Simulation summary

1. FeCuGe4 (space group I4/mcm, tetragonal): r²SCAN electric field gradient (EFG) V_zz at germanium nuclei 7.07 ×10²¹ V/m², asymmetry parameter η of the Ge EFG tensor 0.70, size of the Ge NMR quadrupolar coupling C_Q 33.5 MHz, frequency of the uppermost Ge NQR line 5.36 MHz